Calculated properties

Q: What does r²SCAN+rVV10 give for a Pm-3m TiRu(110)/R32 Ni3S2(10-11) junction?
A: The work of separation is 3.07 J/m², the shortest distance across is 2.29 Å and the contact potential is -0.12 eV.

Q: What does r²SCAN+rVV10 give for Pd(001) in contact with ZnGa2O4(001) (remark: this method failed a lab check: a work of adhesion's change between two substrates)?
A: The work of separation is 1.46 J/m², the work of adhesion (at most twice the metal's surface energy) is 1.46 J/m² and the contact angle is 108 degrees.

Task: estimate the r²SCAN+rVV10 result for a P-4m2 InGaP2(100) [zincblende (110)]/P63mc InN(11-20) junction.
Answer: work of separation 1.20 J/m², shortest distance across 1.79 Å and interface dipole 0.36 eV

Task: estimate the r²SCAN+rVV10 result for a Ccce AuSn4(010)/P41212 TeO2(101) junction (remark: this method failed a lab check: work of separation).
Answer: work of separation 0.40 J/m²

Q: What does r²SCAN+rVV10 give for a Cmcm CaSO4(010)/Fm-3m LuN(100) junction?
A: The work of separation is 0.69 J/m², the shortest distance across is 2.31 Å and the interface dipole is -0.36 eV.

Q: What does r²SCAN+rVV10 give for a Pnma ThS2(001)/R-3m Bi2Se3(0001) junction?
A: The work of separation is 0.44 J/m², the shortest distance across is 3.27 Å and the interface dipole is 0.39 eV.

Task: estimate the r²SCAN+rVV10 result for I-42d CuBSe2(103) on Pnnm RuAs2(001).
Answer: work of separation 1.21 J/m², shortest distance across 2.29 Å and interface dipole 0.11 eV

Q: What does r²SCAN+rVV10 give for a P4/mbm Nb3Si2(111)/P3121 Te(10-10) junction (remark: this method failed a lab check: work of separation)?
A: The work of separation is 2.55 J/m².

Task: estimate the r²SCAN+rVV10 result for Rh(111) on CoSi(001) (FeSi structure) (remark: this method failed its lab check).
Answer: work of separation 4.38 J/m², work of adhesion (at most twice the metal's surface energy) 4.38 J/m² and contact angle 50 degrees

Task: estimate the r²SCAN+rVV10 result for a P-3m1 NiTe2(0001)/Pnma CoB(001) junction.
Answer: work of separation 1.68 J/m², shortest distance across 2.30 Å and contact potential -0.51 eV

Q: What does r²SCAN+rVV10 give for a Pnma YCrO3(100)/F-43m CdSe(110) junction?
A: The work of separation is 0.60 J/m², the shortest distance across is 2.20 Å and the interface dipole is -0.55 eV.

Task: estimate the r²SCAN+rVV10 result for a Fm-3m VN(100)/P63/m PrBr3(10-11) junction (remark: this method failed a lab check: work of separation).
Answer: work of separation 0.29 J/m²

Q: What does r²SCAN+rVV10 give for a C2/m TaTe2(20-1)/P63/mmc Ru(10-11) junction?
A: The work of separation is 1.90 J/m², the shortest distance across is 2.56 Å and the contact potential is -0.07 eV.

Q: What does r²SCAN+rVV10 give for a Pm-3m ZrRu(110)/P-6m2 LiPd(10-10) junction?
A: The work of separation is 3.60 J/m², the shortest distance across is 2.60 Å and the contact potential is -0.31 eV.

Task: estimate the r²SCAN+rVV10 result for a Cmcm CrB(021)/Pbcn CaNb2O6(110) junction (remark: this method failed a lab check: work of separation).
Answer: work of separation 2.80 J/m²

Q: What does r²SCAN+rVV10 give for an Im-3m Ta(100)/Fm-3m PbS(100) junction (remark: this method failed a lab check: work of separation)?
A: The work of separation is 2.62 J/m².